Simulation summary

amorphous phase of In-Ga-Zn-O with 2:3:1 cation stoichiometry, Ga atom (neighbours O at 1.82, 1.91 and 1.92 Å; H at 1.61 Å; nearest metal Ga at 2.87 Å; 1.62 Å from the defect) at an O vacancy holding one H (charge +1; as H on metal; the missing O was bonded to 2 Ga and 1 Zn; nearest metals Ga at 1.7 Å, Ga at 1.7 Å, Zn at 2.6 Å, Ga at 3.5 Å and Zn at 3.5 Å)
functional: DFT-r2SCAN
remark: not checked against measurements; a learned potential made the glass; includes a lasting rearrangement of the glass; without the cell's charged background, about 0.2 eV higher per unit of positive charge; with the core hole its sign may differ
initial-state Ga 1s binding-energy shift (relative to its element's mean in the defect-free film): 0.43 eV
initial-state Ga 1s binding-energy shift (relative to the same atom without the defect): 0.03 eV

a-InGaO (In:Ga = 1:2), Ga atom (bonded to 4 O; 3.72 Å from the defect) at an O vacancy holding one H (charge +1; as H on metal; the missing O was bonded to 2 In and 1 Ga; nearest metals Ga at 1.7 Å, In at 2.1 Å, In at 2.3 Å, Ga at 3.4 Å and Ga at 3.5 Å)
functional: DFT-r2SCAN
remark: not checked against measurements; a learned potential made the glass; without the cell's charged background, about 0.2 eV higher per unit of positive charge; with the core hole its sign may differ
initial-state Ga 1s binding-energy shift (relative to its element's mean in the defect-free film): -0.10 eV
initial-state Ga 1s binding-energy shift (relative to the same atom without the defect): 0.09 eV

a-InGaO (In:Ga = 1:5), Ga atom (with a share of the trapped electrons; neighbours O at 1.89, 2.00 and 2.04 Å; nearest metal Ga at 2.83 Å; 1.51 Å from the defect) at an O vacancy (charge 0; the missing O was bonded to 4 Ga; nearest metals Ga at 1.5 Å, Ga at 2.0 Å, Ga at 2.3 Å, Ga at 2.4 Å and Ga at 3.3 Å)
functional: DFT-r2SCAN
remark: not checked against measurements; a learned potential made the glass; with the core hole its sign may differ
initial-state Ga 1s binding-energy shift (relative to its element's mean in the defect-free film): -0.08 eV
initial-state Ga 1s binding-energy shift (relative to the same atom without the defect): -0.26 eV

amorphous phase of In-Ga-Zn-O with 3:2:1 cation stoichiometry, Ga atom (with a share of the trapped electrons; neighbours O at 1.90 and 1.90 Å; nearest metal Zn at 2.55 Å; 2.42 Å from the defect) at an O vacancy holding one H (charge -1; as H on metal; the missing O was bonded to 2 In and 1 Ga; nearest metals In at 1.9 Å, In at 2.1 Å, Ga at 2.4 Å, Ga at 3.3 Å and Ga at 3.4 Å)
functional: DFT-r2SCAN
remark: not checked against measurements; a learned potential made the glass; it may ionize in a larger cell; metals trap two of the electrons, and in HSE06 such forms are almost never as stable as charge +1; without the cell's charged background, about 0.2 eV higher per unit of positive charge; with the core hole its sign may differ
initial-state Ga 1s binding-energy shift (relative to its element's mean in the defect-free film): 0.04 eV
initial-state Ga 1s binding-energy shift (relative to the same atom without the defect): 0.08 eV